Simulation summary

- Zr5GeN8 (No. 82): hybrid DFT (HSE06) (remark: doubtful: the cell and its end members may not have kept one structure) energy of mixing from Zr3N4 and Ge3N4 in the I-43d structure 177.8 meV/atom